crystal; symmetry; system; functional; remark; result
rhombohedral MnSiTe₃; R3̄; -; r²SCAN with spin–orbit coupling; -; "orbital moments (spins along c, Mn) 0.027 μB; orbital moments (spins along c, Si) -0.001 μB; orbital moments (spins along c, Te) 0.016 μB; orbital moments (spins along a, Si) -0.003 μB; orbital moments (spins along a, Te) 0.037 μB"
tetragonal Sr₅Ge₂P; I4/mcm; -; DFT (r2SCAN); -; "energy above hull 46 meV/atom; cohesive energy 3.32 eV/atom; density 4.08 g/cm³"
sanbornite (BaSi₂O₅); -; lanthanum incorporated on the barium sublattice, at the chemical potential limit most favorable to the defect; r²SCAN with HSE06 band edges; further charges may be stable; formation energy with Fermi level in mid gap -0.53 eV
orthorhombic intermetallic Ni₂Pt; Cmcm; -; DFT (r2SCAN); -; "field gradient Vzz (Pt) 4.26 ×10²¹ V/m²; field gradient's asymmetry (Pt) 0.12"
Pd9Pt2Ag; P4/mmm; -; DFT (r2SCAN); -; "field gradient Vzz (Pt) -1.21 ×10²¹ V/m²; field gradient's asymmetry (Pt) 0.00"
trigonal intermetallic SrLaPt₂Ga₂; P3̄m1; -; DFT (r2SCAN); -; "field gradient Vzz (Pt) 30.9 ×10²¹ V/m²; field gradient's asymmetry (Pt) 0.00"
orthorhombic Hf₂AuB₂ (hafnium gold boride); Cmmm; -; DFT (r2SCAN); -; "quadrupole coupling size (Au) 73.7 MHz; highest NQR line (Au) 36.9 MHz; field gradient Vzz (B) 0.53 ×10²¹ V/m²; field gradient's asymmetry (B) 0.41; quadrupole coupling size (B) 0.523 MHz; highest NQR line (B) 0.269 MHz"
film of hexagonal CuS(0001) on tetragonal InGaAs₂(100) [zincblende (110)]; -; -; r²SCAN+rVV10; -; "shortest distance across 2.40 Å; interface dipole 0.89 eV"
tetragonal intermetallic BaAu₂In₂; I4/mmm; 197Au Mössbauer spectrum; DFT (r2SCAN); -; "quadrupole splitting (Au) -0.94 mm/s; field gradient Vzz (Au) -8.89 ×10²¹ V/m²; field gradient's asymmetry (Au) 0.00"
monoclinic Rb₃TbSb₂Te₆; C2/m; -; r²SCAN+rVV10 shifted to the HSE06 gap; 4f levels left out; direct absorption at 589 nm 9.5 per μm
orthorhombic SrIr₂Si₂ (strontium iridium silicide); Fddd; -; DFT (r2SCAN); -; "field gradient Vzz (Ir) -8.10 ×10²¹ V/m²; field gradient's asymmetry (Ir) 0.43"
Ca6N3Se; P21/m; -; r²SCAN shifted to the HSE06 gap; -; "calculated onset above band gap 0.24 eV; onset of direct absorption at 10 per μm 1.47 eV; direct absorption at 589 nm 5.6 per μm; efficiency of an ideal solar cell 0.5 μm thick by direct absorption 26.1 %"
arsenene on SnSb2Te4; -; -; r²SCAN+rVV10; -; interface dipole 0.048 eV
orthorhombic intermetallic Ca₂MgPd₂; Immm; neutral calcium vacancy, in the calcium-rich limit; DFT (r2SCAN); -; unrelaxed formation energy 2.53 eV
monoclinic AuVTe₄ (gold vanadium telluride); P2/m; -; r²SCAN+rVV10; -; "field gradient Vzz (Au) 26.1 ×10²¹ V/m²; field gradient's asymmetry (Au) 0.33; quadrupole coupling size (Au) 345 MHz; highest NQR line (Au) 175 MHz"
monoclinic Mg(IO₃)₂; P2₁; -; DFT (r2SCAN); -; "rms displacement along one axis at 298 K (Mg) 0.096 Å; rms displacement along one axis at 298 K (I) 0.087 Å; rms displacement along one axis at 298 K (O) 0.117 Å"
hexagonal intermetallic Sc₃CoRu₂Sn₃; P6̄2m; -; DFT (r2SCAN); -; "spin wave stiffness 170 meV Å²; exchange stiffness 0.43 pJ/m"
rhombohedral Y₃ScO₆ (yttrium scandium oxide); R3̄; interstitial scandium; r²SCAN with HSE06 band edges; -; unpaired electrons (charge +1) 0.00
monoclinic Cs₃AlGe₂O₇; C2/c; hole carriers; HSE06 with spin–orbit coupling; The holes are so heavy that they may hop rather than move in bands, which the calculation assumes; "highest power factor over relaxation time (600 K) 4.0 ×10¹⁰ W/(m K² s); highest power factor over relaxation time (900 K) 3.9 ×10¹⁰ W/(m K² s)"
film of orthorhombic CoGe₂(110) on cubic PbS(110); -; -; r²SCAN+rVV10; -; interface dipole 0.45 eV
monoclinic Ba₃Si₂As₄; C2/c; -; HSE06 with spin–orbit coupling; -; undoped Seebeck coefficient (600 K) -701 μV/K
cubic ThPt₄Ge₁₂ (thorium platinum germanide); Im3̄; -; DFT (r2SCAN); -; "field gradient Vzz (Pt) 7.41 ×10²¹ V/m²; field gradient's asymmetry (Pt) 0.00"
monoclinic HgC₄N₂H₄Cl₂; C2/m; -; r²SCAN+rVV10; -; "rms displacement at 298 K (Cl, a) 0.160 Å; rms displacement at 298 K (Cl, b) 0.185 Å; rms displacement at 298 K (Cl, c) 0.173 Å"
SrCrRuP2; I-4m2; -; r²SCAN with spin–orbit coupling; -; "orbital moments (spins along c, Cr) 0.017 μB; orbital moments (spins along a, Cr) 0.007 μB"